[HSE06] zinc-blende boron nitride, (V_N–V_B) defect complex, charge +2, spin 1, about C3v symmetry, nucleus: B with 4 N at 1.56 to 1.57 Å, 3.86 Å from the atom with the most spin, mean of 6 alike (remark: in a test radical the isotropic part was over 25% off the all-electron value): a_iso(¹¹B) = 0.60 MHz, ¹¹B anisotropic hyperfine constant b (A∥ = a + 2b) = 0.41 MHz